First-principles data

Q: What does DFT (r2SCAN) give for HfCuAu2 (space group Pmmn)?
A: The reflectance (450 nm) is 45 %, the reflectance (550 nm) is 51 %, the reflectance (633 nm) is 55 % and the reflectance (650 nm) is 56 %.